First-principles data

[optB88-vdW//r2SCAN+rVV10] clean tungsten (110) surface, reaction OctSH → C8H17S* + H* (by C-H scission; OctSH = 1-octanethiol), 1.48 nm² of surface per supercell (remark: not checked against measurements): reaction energy (from the separated reactants to the adsorbed products) = -2.41 eV
[HSE06 ΔSCF on r2SCAN geometries] amorphous Ga-Zn oxide (Ga:Zn = 1:1), O atom (of a hydroxyl; neighbours Ga at 1.91 Å (which has 5 O), Zn at 1.97 Å (3 O); H at 0.970 Å; 0.97 Å from the defect) at interstitial H (charge -1; as a hydroxyl; nearest metals Ga at 2.4 Å, Zn at 2.4 Å, Zn at 2.7 Å, Zn at 3.1 Å and Zn at 3.2 Å) (remark: a learned potential made the glass; metals trap two of the electrons, and in HSE06 such forms are almost never as stable as charge +1; includes a lasting rearrangement of the glass; without the cell's charged background, about 0.2 eV higher per unit of positive charge): core-level O 1s binding-energy shift (relative to its element's mean in the defect-free film) = 1.21 eV
[HSE06 on r2SCAN geometries] amorphous InGaZnO₄ quenched at 3 K/ps, O atom (bonded to 2 In, 1 Ga and 1 Zn at 1.87 to 2.36 Å), no defects, quench #3 (remark: such values missed their lab check; a learned potential made the glass): quadrupole coupling C_Q of ¹⁷O = 4.95 MHz
[rev-vdW-DF2] (101̄1)-oriented hexagonal TaSi₂ surface [P6₄22], outer planes as cut: TaSi/Ta/TaSi/Si at depths of 0.0/0.6/1.2/1.7 Å (remark: not checked against measurements): work function = 4.3 eV; vs expt.: TaSi2 (P6222): work function = 4.71 eV (298 K)
[RPBE] aluminum-containing Σ = 7 (321)[1̄11] symmetrical tilt boundary in face-centred cubic Cu, solute coverage 1.05 atoms/nm² (remark: the same calculation in r2SCAN missed its lab check): segregation energy from its most stable site in bulk Cu (negative if bound) (most stable site) = -0.07 eV
[rev-vdW-DF2] Ti(N(CH3)2)2 adsorbed on N/Ti-terminated TiN(100) (remark: this method missed its lab check): formation energy (against Ti(s), CH4(g), NH3(g) and H2(g)) = 1.76 eV
[HSE06-D3(BJ)//r2SCAN+rVV10] amorphous Al₂O₃ with 7.2 OH/nm², reaction O-H* + Ru(EtCp)2 → O-Ru(EtCp)* + EtCpH (Ru(EtCp)2 = bis(ethylcyclopentadienyl)ruthenium) at a full inhibitor layer of acetic acid (bound by AcOH + OH* → C2H3O2* + H2O; 5.4 per nm²), less one molecule per cell,, 1.11 nm² of surface per supercell (remark: not checked against measurements; one patch of a glass that a learned potential made; the reference layer relaxed to a lower form; the slab has a lower form): reaction energy (from the separated reactants to the adsorbed products) = 1.29 eV, reaction energy (from the separated reactants to the separated products) = 1.85 eV
[r2SCAN on r2SCAN+rVV10 geometries] Mo(110), with half a layer of O in threefold hollows (2×1), surface Mo atom (bonded to O and 10 Mo, and to S of the adsorbate; 1.1 Å below the adsorbate-free surface's top heavy atom) beside intact adsorbed thiophene, coverage 0.89 per nm²: Bader charge of Mo (ground state) = 0.42 e, Bader charge of Mo (with the core hole, counting its charge) = -0.01 e
[r2SCAN+rVV10 with PBEsol's Born charges and ε∞] rutile TiO₂ supercell of 8 formula units with 1 Ti replaced by Mg and another 1 Mg added interstitially, lowest-energy ordering found, stress-free lattice, symmetry P1, ideal rutile axes chosen so that a ≤ b, single domain, mechanically clamped response at 0 K (remark: this method missed its lab check; undoped rutile TiO2 comes out much too soft): permittivity between fields of ±1 MV/cm (along c) = 61.5, polarization induced by 1 MV/cm (along c, in the stiffer sense) = 5.25 μC/cm², energy density stored at 1 MV/cm (along c, in the stiffer sense) = 2.59 J/cm³, polarization induced by 1 MV/cm (along c, in the softer sense) = 5.45 μC/cm², energy density stored at 1 MV/cm (along c, in the softer sense) = 2.73 J/cm³
[HSE06-D3(BJ)//r2SCAN+rVV10 with a CCSD(T) cluster correction] (101) surface of α-cristobalite SiO₂ with 4.9 fluorine atoms per square nanometer, etch step (*O)3SiF + CF2(g) → (*O)2SiF-CF2-*O (CF2 inserting into the Si-O back bond), simulation box with 1.63 nm² in-plane area (remark: not checked against measurements): adsorption energy before reaction (negative if bound) = -0.18 eV, reaction energy (from the separated reactants to the product) = -0.34 eV
[scalar-relativistic Hartree-Fock] isolated neutral V–In atom pair, lowest potential curve found, separated-atom asymptote set to zero (remark: not checked against measurements): interaction energy (0.6 Å apart) = 1042.1 eV, interaction energy (0.7 Å apart) = 593.9 eV, interaction energy (0.8 Å apart) = 361.1 eV, interaction energy (0.9 Å apart) = 231.9 eV, interaction energy (1 Å apart) = 154.4 eV, interaction energy (1.1 Å apart) = 105.2 eV
[transition-state theory on HSE06-D3(BJ)//r2SCAN+rVV10] bare wurtzite ZnO(10-10), reaction MoO2Cl2 → MoO2Cl* + Cl* (dissociative adsorption), 1.34 nm² cell (remark: r2SCAN+rVV10 missed its lab check on barriers; a lower path may exist): log10 of the rate constant of crossing the barrier in s⁻¹ (from the adsorbed state, 100 °C) = 8.0, log10 of the rate constant of crossing the barrier in s⁻¹ (from the adsorbed state, 200 °C) = 8.8, log10 of the rate constant of crossing the barrier in s⁻¹ (from the adsorbed state, 300 °C) = 9.3, log10 of the rate constant of crossing the barrier in s⁻¹ (from the adsorbed state, 400 °C) = 9.7
[r2SCAN-D4//ωB97X-D3(BJ)] gas-phase ligand exchange Sc(MeCp)3 + AlH3 → ScH(MeCp)2 + AlH2(MeCp) (remark: not checked against measurements): reaction enthalpy at 298 K = 21.2 kJ/mol
[r2SCAN+rVV10//rev-vdW-DF2] H-transfer step from adsorbed CCCHCHCHCC to the Ru(101̄5) surface, CCCHCHCHCC* → CCCHCCHCC* + H* (remark: not checked against measurements): reaction energy (each species adsorbed separately) = -0.26 eV
[HISS] H₂_i molecule in a-In-Ga-Zn-O at an In:Ga:Zn atomic ratio of 2:2:1, void-adjacent site average, EF = E_CBM, vs. H₂(g) (remark: a learned potential made the glass; not checked against measurements): formation energy (charge 0, where H2 stays whole) = 0.16 eV
[r2SCAN on r2SCAN+rVV10 geometries] organosilicate glass (SiCOH) with CH2 as a quarter of its bridges (modelled as Si32C16O48H32), reaction Si-C + NH3 → Si-NH2 + H-C of one molecule with one Si-C bond, lowest found in a search over such bonds (remark: barely checked against measurements; the glass is a bond-switching model; probably about 0.2 eV too low, to judge by coupled cluster on molecules): transition-state energy (relative to the free gas and the empty glass) = 1.77 eV
[HSE06 (partly with r2SCAN force constants) + T-matrix and Boltzmann transport] zinc-blende GeSi [F-43m], Ca on Ge's site, ordered model, charge -2, Ca relaxed off the site, no free-carrier scattering, 1e20 defects/cm³ (remark: the same calculation in r2SCAN missed its lab check on dopants that give free carriers; from a small supercell, whose images affect the defect strongly; the real, disordered material conducts heat much less well): mean phonon-defect scattering rate from the mass change alone (0.5 THz) = 0.0019 ns⁻¹, mean phonon-defect scattering rate from the mass change alone (1 THz) = 0.031 ns⁻¹, mean phonon-defect scattering rate from the mass change alone (1.5 THz) = 0.17 ns⁻¹, mean phonon-defect scattering rate from the mass change alone (2 THz) = 0.63 ns⁻¹, mean phonon-defect scattering rate from the mass change alone (3 THz) = 6.9 ns⁻¹, mean phonon-defect scattering rate from the mass change alone (4 THz) = 25 ns⁻¹
[r²SCAN] amorphous In-Ga-Zn oxide (In:Ga:Zn = 10:1:1), In atom (neighbours O at 2.06, 2.12, 2.13, 2.19 and 2.24 Å; nearest metal In at 3.23 Å; 2.27 Å from the defect) at an O vacancy (charge +2; the missing O was bonded to 3 In and 1 Zn; nearest metals Zn at 2.3 Å, In at 2.3 Å, In at 2.4 Å, In at 2.7 Å and Zn at 3.1 Å) (remark: such values missed their lab check, which had only other elements; a learned potential made the glass; the sign means little, as η is near 1): quadrupole coupling C_Q of ¹¹⁵In = 95 MHz, field-gradient asymmetry η = 0.99
[LAK on r2SCAN geometries] beryllium-doped InP (F-43m) with a dopant concentration of 3.1×10²⁰ atoms/cm³ (1.56% of the indium replaced), non-SOC calculation, ordered array of charge-neutral dopants, undoped r2SCAN+rVV10 cell parameters (remark: not checked against measurements): Fermi level below the valence band edge (undoped host with as many holes in jellium) = 0.105 eV
[PBEsol + transition-state theory with r2SCAN vibrations] orthorhombic TiSi₂ [Fddd], exact stoichiometry, cell axes in order of increasing length a, b, c (remark: the same calculation in r2SCAN missed its lab check on diffusion in compounds; leaves out a mechanism that could be faster; a lower path may exist): Arrhenius activation energy at 300 °C of the net-transport (not tracer) diffusivity of Si (along c) = 2.83 eV, log10 of the net-transport (not tracer) diffusivity of Si in cm²/s at 100 °C (along c) = -39.1, log10 of the net-transport (not tracer) diffusivity of Si in cm²/s at 300 °C (along c) = -25.7, log10 of the net-transport (not tracer) diffusivity of Si in cm²/s at 400 °C (along c) = -22.0
[r²SCAN] tetragonal MoSi₂ [I4/mmm], vacancy-assisted Ni migration, substitutional on the Si site, paired with V_Si (remark: not checked against measurements; may not be converged with the cell's size): solute-vacancy binding energy (positive if they attract) = -0.47 eV
[r2SCAN+rVV10] Si₂₈B₆P₄O₇₅ model of BPSG with three B and two P for every 14 Si, reaction P=O + H2O → P(OH)-OH of one molecule with one P=O bond, at one 1.45 Å bond picked as typical, with the attacked P bonded to O at 1.45, O at 1.57, O at 1.57 and O at 1.58 Å, and the double bond's O to P at 1.45 Å, the 1st of 2 such, with the molecule beside it, before it reacts (remark: the glass is a bond-switching model; other bonds change too): Bader charge of the attacked P = 3.79 e, Bader charge of the double bond's O = -1.47 e, Bader charge of the molecule's O = -1.38 e, Bader charge of the transferred H = 0.69 e
[r²SCAN] amorphous Ga2O3, Ga atom (bonded to 4 O; 2.35 Å from the defect) at interstitial H (charge +1; as a hydroxyl; nearest metals Ga at 2.4 Å, Ga at 2.5 Å, Ga at 2.5 Å, Ga at 2.7 Å and Ga at 2.8 Å) (remark: not checked against measurements; a learned potential made the glass; without the cell's charged background, about 0.2 eV higher per unit of positive charge; with the core hole its sign may differ): initial-state Ga 1s binding-energy shift (relative to its element's mean in the defect-free film) = 0.21 eV, initial-state Ga 1s binding-energy shift (relative to the same atom without the defect) = 0.08 eV
[HSE06 on r2SCAN geometries] c-Ge (Fd-3m) at a substitutional In doping level of 6.8×10²⁰ cm⁻³ (atomic fraction 1.56%), neutral dopants arranged periodically, fixed undoped r2SCAN cell, without spin-orbit interaction, Ec evaluated at L (remark: not checked against measurements): band velocity relative to the undoped band's (corrected for the array's band folding, at the Fermi surface) = 1, spectral weight kept by the unfolded band (at the Fermi surface) = 87 %, share of the band on In (at the Fermi surface) = 4.5 %, share of the band on the replaced atom before doping (at the Fermi surface) = 1.6 %
[r2SCAN+rVV10] isolated HfO₂(111) slab of 2 cation planes constructed from the rhombohedral R3 phase, Miller indices based on a 5.1 × 5.1 × 5.1 Å unit cell, unpassivated, surfaces named according to the polarization before relaxation (remark: not checked against measurements; the film left that phase as it relaxed, and what it became depends on the search): mean bond length of O bound to 3 cations (at the polarization's negative face) = 2.20 Å, mean Bader charge of O bound to 3 cations (at the polarization's negative face) = -1.35 e, mean bond length of O bound to 4 cations (at the polarization's negative face) = 2.16 Å, mean Bader charge of O bound to 4 cations (at the polarization's negative face) = -1.33 e
[r2SCAN+rVV10] clean Ge(001)-(2×1) surface, reaction Si3H8(g) → Si2H5* + SiH3* (dissociative adsorption; the two halves go to facing atoms of two dimer rows) at whichever two nearby dimer atoms give the lowest path (bare Ge and bare Ge), slab model with a 2.56 nm² lateral cell: Si-Ge distance at the transition state (a bond that the reaction forms, shorter of two) = 2.60 Å, Si-Ge distance at the transition state (a bond that the reaction forms, longer of two) = 2.81 Å, Si-Si distance at the transition state (a bond that the reaction breaks) = 2.63 Å, lower bound on the transition state's imaginary frequency = 160 cm-1
[r2SCAN+rVV10] Ti(OMe)4 adsorbed on Si(100)-(2×1), with one H on each dimer atom, coverage 0.85 per nm², intact: shortest nonbonded distance from adsorbate Ti to surface H = 2.90 Å, largest change in Ti-O bond length on adsorption = 0.026 Å, largest change in C-O bond length on adsorption = 0.011 Å
[r²SCAN] a-InGaZnO (In:Ga:Zn = 1:3:2), Zn atom (bonded to 3 O and 1 H; to 4 O without the defect; 1.91 Å from the defect) at an O vacancy holding one H (charge +1; as H on metal; the missing O was bonded to 1 In, 1 Ga and 2 Zn; nearest metals Ga at 1.7 Å, Zn at 2.1 Å, Zn at 2.3 Å, In at 2.8 Å and Ga at 3.5 Å) (remark: not checked against measurements; a learned potential made the glass; without the cell's charged background, about 0.2 eV higher per unit of positive charge; with the core hole its sign may differ): initial-state Zn 1s binding-energy shift (relative to its element's mean in the defect-free film) = 0.88 eV, initial-state Zn 1s binding-energy shift (relative to the same atom without the defect) = 1.11 eV
[r²SCAN] amorphous Ti₄₇N₃₃O₂₀ with one added Ag atom, seeded in the largest open-volume sites and relaxed, site-averaged (remark: a learned potential made the glass): Bader charge of Ag (at the easiest hop's saddle) = 0.17 e, Bader volume of Ag (at the easiest hop's saddle) = 17.9 Å³, magnetic moment of Ag (at the easiest hop's saddle) = 0.0 μB, distance from Ag to its nearest atom (at the easiest hop's saddle) = 2.15 Å
[RPBE//r2SCAN+rVV10] m-ZrO₂(1̄11) surface hydroxylated with 4.5 bridge-bonded OH per nm², reaction O-Hf(C5H5)(NMe2)2* + H2O → O-Hf(C5H5)(NMe2)(OH)* + HNMe2 (co-reactant's ligand exchange; following O-H* + HfCp(NMe2)3 → O-Hf(C5H5)(NMe2)2* + HNMe2; the grafted Hf is bonded to two O of the surface), slab model with a 1.33 nm² lateral cell (remark: not checked against measurements): adsorption energy before reaction (negative if bound) = -0.60 eV, reaction energy (from the separated reactants to the separated products) = -0.63 eV, reaction energy (from the separated reactants to the separated products, at the best site found) = -1.91 eV, reaction energy (from the separated reactants to the adsorbed products, before desorption) = -0.54 eV, desorption energy of the gaseous product = -0.09 eV
[HSE06 (partly with r2SCAN force constants) + T-matrix and Boltzmann transport] MgO, Gd on the Mg site, charge +1, defect conc. 1E20 cm-3, w/o free-carrier scattering (remark: the same calculation in r2SCAN missed its lab check on dopants that give free carriers; the defect's scattering is probably a little low): mean phonon-defect scattering rate from the force-constant change alone (2 THz) = 0.082 ns⁻¹, mean phonon-defect scattering rate from the force-constant change alone (3 THz) = 0.71 ns⁻¹, mean phonon-defect scattering rate from the force-constant change alone (4 THz) = 3.2 ns⁻¹, mean phonon-defect scattering rate from the force-constant change alone (6 THz) = 24 ns⁻¹, mean phonon-defect scattering rate from the force-constant change alone (8 THz) = 110 ns⁻¹, mean phonon-defect scattering rate from the force-constant change alone (12 THz) = 190 ns⁻¹
[ωB97M-V//ωB97X-D3(BJ)] the gas-phase dissociation AlMe(SiMe3)⁻ → Al(SiMe3) + CH3⁻ (remark: not checked against measurements): dissociation energy at 0 K = 3.21 eV